Calculations on Si on C's site next to Si on C's site in 4H-SiC (P63mc) (4H polytype, charge +2, on the C site with 4 Si at 1.88 to 1.90 Å) with r2SCAN meta-GGA (remark: such values missed their lab check) yield an initial-state C 1s binding-energy shift from the perfect crystal (one atom 2.8 Å from the defect's centre) of 0.64 eV, an initial-state C 1s binding-energy shift from the perfect crystal (one atom 2.9 Å from the defect's centre, the lower in value of 2 sorts there) of 0.63 eV, an initial-state C 1s binding-energy shift from the perfect crystal (mean over 2 atoms 2.9 Å from the defect's centre, the higher in value of 2 sorts there) of 1.08 eV, an initial-state C 1s binding-energy shift from the perfect crystal (one atom 3.4 Å from the defect's centre) of 0.69 eV, an initial-state C 1s binding-energy shift from the perfect crystal (mean over 3 atoms 3.5 Å from the defect's centre) of 0.72 eV and an initial-state C 1s binding-energy shift from the perfect crystal (mean over 2 atoms 4.6 Å from the defect's centre) of 1.17 eV.
Calculations on a nearest-neighbor C(i)–Ge(C) pair in cubic diamond (C) (charge state -2) with r2SCAN meta-GGA (remark: such values missed their lab check; one k-point can split like atoms by about 0.3 eV) yield an initial-state C 1s binding-energy shift from the perfect crystal (one atom 2.6 Å from the defect's centre) of -2.79 eV, an initial-state C 1s binding-energy shift from the perfect crystal (one atom 2.9 Å from the defect's centre) of -2.93 eV, an initial-state C 1s binding-energy shift from the perfect crystal (mean over 2 atoms 3.0 Å from the defect's centre) of -1.65 eV and an initial-state C 1s binding-energy shift from the perfect crystal (mean over 2 atoms 3.1 Å from the defect's centre) of -1.73 eV.